K2Mg3F8 [C2/m] / DFT-r2SCAN / density: 2.64 g/cm³ / energy above competing phases: 73 meV/atom / cohesive energy: 4.63 eV/atom
stibnite Sb2S3 [Pnma], scheme: MBD-FI, parts: chains / HSE06+MBD-FI (on r²SCAN+rVV10's structures) / binding energy of chains in HSE06+MBD-FI: 351 meV/Å